Crystal  Space group  System  Method  Result  experimental value
AlNaSiO4  I-4  -  HSEsol  calculated lowest direct band-gap energy E_dir 6.725 eV  -
In2Ge2O7  Fd-3m  -0.75% biaxial strain in the (111) plane  DFT-r2SCAN  calculated lowest direct band-gap energy E_dir 2.156 eV  unstrained In2Ge2O7 (C2/m): band gap = 4.43 eV
MgCN2 (magnesium carbodiimide)  R-3m  ε_[0001] = -2%, uniaxial  DFT-HSE06  calculated lowest direct band-gap energy E_dir 5.769 eV; direction-averaged hole mass m_h (harmonic mean) 1.105 m0; strain energy 4.898 meV per atom; σ (uniaxial, tension positive) -7.098 GPa  -
cyclododecasulfur (elemental sulfur)  -  biaxially strained by +0.8% in the (010) plane  HSE12  calculated lowest direct band-gap energy E_dir 3.737 eV  -
C7H8S  P21  +2.4% biaxial strain in the (010) plane  M08-HX  calculated lowest direct band-gap energy E_dir 6.749 eV  -
Sn2CdPb5Te8  Cm  -  DFT-HSE06  calculated lowest direct band-gap energy E_dir 1.087 eV  -
BiBr3 (bismuth(III) bromide)  P21/c  ε_[010] = -1%, uniaxial  DFT (LDA)  calculated lowest direct band-gap energy E_dir 2.506 eV  -
Ag2BaSiO3Se  Cmm2  biaxially strained by -1% in the (100) plane  revPBE0  calculated lowest direct band-gap energy E_dir 2.535 eV  -
Sc2In3AlN6  P3m1  -  DFT (LDA)  calculated lowest direct band-gap energy E_dir 1.290 eV  -
AlGaSc2N4  I-4  uniaxial [110] strain of +3%, laterally clamped  r2SCAN-L  calculated lowest direct band-gap energy E_dir 3.042 eV  -
CrMg3O6  R3  -  DFT-HSE06  calculated lowest direct band-gap energy E_dir 2.143 eV  -
MgCd2ZnS4  P-42m  on the lattice of MgCd2ZnSe4  DFT-r2SCAN  calculated lowest direct band-gap energy E_dir 1.824 eV  -